DFT results

orthorhombic cobalt nickel silicide (CoNiSi<sub>2</sub>) (Pmn2<sub>1</sub>, orthorhombic) | revTPSS | DOS within ~0.2 eV of E<sub>F</sub>: 0.344 states/eV per atom